HfSi₂Zr (space group Pmc2₁), W(Hf) center, 25% W by DFT-PBEsol => density of states within about 0.4 eV of the Fermi level 0.381 states/eV per atom
RhIrO4 (space group Cmmm), neutral Ir-on-Rh antisite, 24-atom cell, from the pure elements by revPBE (remark: doubtful: it includes the strain energy of another functional's geometry) => defect formation energy 0.2 eV
Al₂GaO₆Sc (space group R3) by DFT-PBE => hole mass (harmonic mean over directions) 1.701 m_e, energy of mixing from Al3GaO6 and Sc3GaO6 in the R3 structure 34.74 meV/atom
HfO₃Sn (space group R-3), isolated sheet, 1 layer by GLLB-SC => computed smallest direct gap 5.963 eV
Si by HSE06@PBE => computed band gap 1.1 eV [experiment: band gap 1.12 eV (adamantine, 300 K)]
GeSiO4 (space group P-421m), (100) surface, 4.4 Å film by DFT-PBE => ionization potential 7.9 eV
WMoSi4 (space group C2/m), (100) surface, 11.7 Å film by PET-MAD-S 1.6 (machine-learned potential) => surface energy 2.1 J/m²
AuCd-type IrMo, (1 1 0)-oriented surface, 10.6 Å film by DFT-r2SCAN => work function 4.5 eV
ScInN2 (space group Pmmn) by PBE0 => computed band gap 3.6 eV
vacancy-ordered double perovskite Cs2SnCl6 (space group Fm-3m), (111) surface, 18.6 Å film by HSE06@PBE => ionization potential 7.8 eV
INi₂P (space group Cm), (0 1 0)-oriented surface, 3.7 Å film by SevenNet-0 (machine-learned potential) => surface energy 0.3 J/m²
Al₂NP (space group P3m1), (11-20)-oriented surface, 5.2 Å film by DFT-PBE => ionization potential 5.4 eV